DFT results

Crystal; Symmetry; Case; Method; Remark; Result
Hg₁₇Mg₁₈PbS₃₆; C2; -; DFT (r2SCAN); -; volume 24.5 Å³ per atom
WTiB (1 0 1); Cmcm; -; DFT (r2SCAN); -; work function 4.67 eV
Sr2Au3Sn5; Cmc21; -; r2SCAN+rVV10; -; "density 9.06 g/cm³; energy above competing phases 52 meV/atom; cohesive energy 3.76 eV/atom; states at Fermi level 0.39 per eV per atom"
ordered In₀.₇₅Ga₀.₂₅Bi; P4̄3m; nickel in an interstitial position (Niᵢ); r2SCAN+rVV10; -; "volume that one added Ni atom takes up -90.4 Å³; change of the cell's net moment with one Ni atom added 0.00 μB"
BaBi2O6; P-31m; -; DFT (r2SCAN); -; formation energy -1.49 eV per atom
chalcopyrite ZnGeSb2; I-42d; (101) surface; HSE06, as a correction to r2SCAN; about 0.4 eV more on a face of like energy; "ionisation energy by HSE06 4.37 eV; electron affinity by HSE06 3.68 eV"
TiCa₃O₅; I4/mcm; -; r2SCAN+rVV10; -; "shear modulus 52 GPa; Young's modulus 132 GPa"
VHf₅Sb₂; I4/mcm; -; DFT (r2SCAN); -; calculated band gap 0.00 eV
Ti₁₁Li₄O₂₄; P1; -; DFT (r2SCAN); -; "shear modulus 66 GPa; Young's modulus 171 GPa"
marcasite-type CuSe₂ (1 0 1); -; -; DFT (r2SCAN); -; surface energy 0.25 J/m²
WTaB (0 1 0); Cm; -; DFT (r2SCAN); on (010), with the saddle 0.81 eV below the gas; barrier to splitting gaseous H2O in r2SCAN 0.00 eV
Al₇Ag₂Ca₃ (0001); R3̄m; -; RPBE; -; adsorption energy of whole N2 in RPBE -0.16 eV
VTiC (1 0 1); I4̄2d; -; DFT-PBEsol; -; surface energy 2.86 J/m²
MnCoGe; P63mc; -; DFT (r2SCAN); -; "density 8.03 g/cm³; energy above competing phases 67 meV/atom; cohesive energy 4.11 eV/atom; states at Fermi level 0.34 per eV per atom"
BaLiSb (1 0 0); Pnma; -; DFT (r2SCAN); -; surface energy 0.59 J/m²
Mg2PdCu3; R-3m; -; DFT (r2SCAN); -; net magnetic moment 0.00 μB per atom